Computed values

transition-state theory on HSE06-D3(BJ)//r2SCAN+rVV10 gives HCOOH adsorbed on amorphous SiO2 surface with an OH density of 4.1 nm⁻² (cell footprint 1.45 nm², gas pressure set to 10 Pa) (remark: not checked against measurements; one patch of a glass that a learned potential made; the slab has a lower form) a log10 θ_mol,eq (fractional, non-reactive) at 250 °C of -5.1.